Calculated properties

At the LAK on r2SCAN geometries level, a Zn atom (bonded to 4 O at 1.91 to 2.00 Å) in amorphous In-Ga-Zn-O (In:Ga:Zn = 2:1:2) (defect-free, quenched sample 1) (remark: such values missed their lab check; a learned potential made the glass) shows a zinc-67 quadrupolar coupling C_Q of -18.2 MHz.

At the LAK on r2SCAN geometries level, a Zn atom (bonded to 4 O; 3.40 Å from the defect) (the higher in coupling of 2 such) at an O vacancy (charge 0; the missing O was bonded to 1 In and 3 Zn; nearest metals Zn at 1.6 Å, Zn at 1.8 Å, In at 1.9 Å, Zn at 3.1 Å and Zn at 3.2 Å) in a-InZnO (In:Zn = 1:3) (remark: such values missed their lab check; a learned potential made the glass; it may ionize in a larger cell; the sign means little, as η is near 1) shows a zinc-67 quadrupolar coupling C_Q of 17.1 MHz.